Computed values

According to r²SCAN-L, GeP2 [#205] has a near-Fermi-level density of states (DOS, window half-width ≈ 0.4 eV) of 0.255 states/eV per atom.

At the DFT (PBEsol) level, TiNbN [#129] shows a near-Fermi-level density of states (DOS, window half-width ≈ 0.4 eV) of 0.573 states/eV per atom and a maximum zone-centre phonon frequency ω_max of the modelled cell of 608.2 1/cm.

According to AM05, SrPdAs [#63] (remark: doubtful) has a near-Fermi-level density of states (DOS, window half-width ≈ 0.4 eV) of 0.620 states/eV per atom.

According to r2SCAN meta-GGA, Zr3O [R-3c] has a near-Fermi-level density of states (DOS, window half-width ≈ 0.4 eV) of 0.524 states/eV per atom.

According to HSE06 hybrid DFT, Lu2ScSn3O6 [#12] has a near-Fermi-level density of states (DOS, window half-width ≈ 0.4 eV) of 0.111 states/eV per atom, a maximum zone-centre phonon frequency ω_max of the modelled cell of 583.2 1/cm and a mixing enthalpy with respect to R-3m ScSnO2 and R-3m LuSnO2 of 3.629 meV/atom.

At the r2SCAN meta-GGA level, Ti4AlAg3 [#139] shows a near-Fermi-level density of states (DOS, window half-width ≈ 0.4 eV) of 1.129 states/eV per atom, a maximum zone-centre phonon frequency ω_max of the modelled cell of 306.7 1/cm and a mixing enthalpy with respect to P4/mmm TiAl and P4/mmm TiAg of 4.961 meV/atom.

At the DFT-LDA level, YTi2AlC [#123] shows a near-Fermi-level density of states (DOS, window half-width ≈ 0.4 eV) of 0.712 states/eV per atom, a maximum zone-centre phonon frequency ω_max of the modelled cell of 641.4 1/cm, a VRH shear modulus G of 90.69 GPa, a polycrystalline Young's modulus (Hill) of 221.4 GPa, a Poisson's ratio from the Hill-averaged bulk and shear moduli of 0.221 and a longitudinal sound velocity vl (polycrystalline) of 7.495 km/s.

At the DFT-LDA level, In4AuSb2As3 [#44] shows a near-Fermi-level density of states (DOS, window half-width ≈ 0.4 eV) of 0.409 states/eV per atom.

According to r2SCAN meta-GGA, La4SnSeS2 [I-4m2] has a near-Fermi-level density of states (DOS, window half-width ≈ 0.4 eV) of 0.448 states/eV per atom, a maximum zone-centre phonon frequency ω_max of the modelled cell of 240.1 1/cm and a mixing enthalpy with respect to I4/mmm La4SnSe3 and I4/mmm La4SnS3 of 1.363 meV/atom.

According to MS1, Ni8Al3B [#89] has a near-Fermi-level density of states (DOS, window half-width ≈ 0.4 eV) of 0.698 states/eV per atom.

At the r²SCAN+rVV10 level, Y3AlO [#221] shows a near-Fermi-level density of states (DOS, window half-width ≈ 0.4 eV) of 0.574 states/eV per atom.

According to r²SCAN+rVV10, BaCo2Cu [Cm] has a near-Fermi-level density of states (DOS, window half-width ≈ 0.4 eV) of 0.783 states/eV per atom, a degree of spin polarisation around EF of -49.82 % and a maximum spin magnetic moment on a single atom of 1.716 Bohr magnetons.

According to r2SCAN meta-GGA, AgNiO2 [#12] has a near-Fermi-level density of states (DOS, window half-width ≈ 0.4 eV) of 0.655 states/eV per atom and a maximum zone-centre phonon frequency ω_max of the modelled cell of 551.4 1/cm.

At the PBEsol+SOC level, MnPd [#123] shows a near-Fermi-level density of states (DOS, window half-width ≈ 0.4 eV) of 0.545 states/eV per atom, a maximum spin magnetic moment on a single atom of 3.765 Bohr magnetons and a largest orbital moment magnitude on any atom of 0.010 Bohr magnetons. Experiment gives MnPd (CuAuI type, P4/mmm) an ordered moment of 4.4 μB (for Mn, 298 K, neutron diffraction).

At the HSE12s level, NiInSn [#46] shows a near-Fermi-level density of states (DOS, window half-width ≈ 0.4 eV) of 0.334 states/eV per atom.

At the r²SCAN+D3(BJ)-ATM level, Bi8PdRh3 [C2/m] (remark: doubtful) shows a near-Fermi-level density of states (DOS, window half-width ≈ 0.4 eV) of 0.405 states/eV per atom.

At the HSE06 hybrid DFT level, Sr2IrPtC2 [Pmmm] shows a near-Fermi-level density of states (DOS, window half-width ≈ 0.4 eV) of 0.292 states/eV per atom.

At the optB86b-vdW level, La3Zn2Ga [P4/mmm] shows a near-Fermi-level density of states (DOS, window half-width ≈ 0.4 eV) of 0.947 states/eV per atom.

According to HSE06 hybrid DFT, CuPt4 [#69] has a near-Fermi-level density of states (DOS, window half-width ≈ 0.4 eV) of 0.941 states/eV per atom.

According to r²SCAN+D3(BJ), TaNb5Si4 [#83] has a near-Fermi-level density of states (DOS, window half-width ≈ 0.4 eV) of 0.516 states/eV per atom and a mixing enthalpy with respect to P4/mbm Nb3Si2 and P4/mbm Ta3Si2 of -11.72 meV/atom.

According to PBEsol+SOC, MnFeAgAl3 [#139] has a near-Fermi-level density of states (DOS, window half-width ≈ 0.4 eV) of 0.718 states/eV per atom, a maximum spin magnetic moment on a single atom of 1.858 Bohr magnetons and a largest orbital moment magnitude on any atom of 0.034 Bohr magnetons.

According to WC, CdPt [P4/mmm] has a near-Fermi-level density of states (DOS, window half-width ≈ 0.4 eV) of 0.269 states/eV per atom.

According to r2SCAN meta-GGA, HfTi2Se6 [#162] has a near-Fermi-level density of states (DOS, window half-width ≈ 0.4 eV) of 0.249 states/eV per atom.

According to DFT (PBEsol), CdHgBi2As2 [#6] has a near-Fermi-level density of states (DOS, window half-width ≈ 0.4 eV) of 0.388 states/eV per atom, a maximum zone-centre phonon frequency ω_max of the modelled cell of 156.7 1/cm and a mixing enthalpy with respect to P3m1 HgBiAs and P3m1 CdBiAs of 1.304 meV/atom.